Compound, Space group, Case, Theory, Remark, Result
cubic Ag, "Fm-3m, cubic", Al substituting for Ag at the unstable stacking fault for 1/6[11-2] slip on (111), PBEsol on r²SCAN geometries, not checked against measurements, "segregation energy (on the site near the fault that is lowest in r2SCAN, but not in this method, negative if bound) 0.003 eV"
reaction CuI* → Cu* + I* on Al/Cu-terminated θ-CuAl2(101), -, -, r²SCAN+rVV10//rev-vdW-DF2, the same calculation in rev-vdW-DF2 missed its lab check, activation barrier from the adsorbed reactant 0.05 eV; energy of the transition state relative to the gas-phase reactant -3.80 eV